Simulation summary

Crystal, Space group, Functional, Remark, Energy of mixing from MnFe2Co and MnFe2Ni in the P4mm structure [meV/atom]
Mn2Fe4CoNi, P4mm, LAK, doubtful: it includes the strain energy of another functional's geometry, -11.72